First-principles data

## ordered Mg0.5Zn0.5S in I-42d, +2% axial strain in the [110] direction
HISS results
lowest zone-centre optic mode frequency (negative when imaginary): 109.4 1/cm

## LiRuP2O6 in R3
SevenNet-l3i5 (machine-learned potential) results
remark: doubtful: it relaxed to a cell whose proportions differ from the given one's by over 8%; without LO-TO splitting
highest optical phonon frequency at Γ: 1171 1/cm